First-principles data

Crystal & Space group & Method & Density of electronic states g(E) within roughly 0.4 eV on either side of the Fermi level [states/eV per atom] \\
\hline
titanium carbide Ti$_{8}$C$_{5}$ & R$\bar{3}$m, #166 & MS-B86bl & 0.470 \\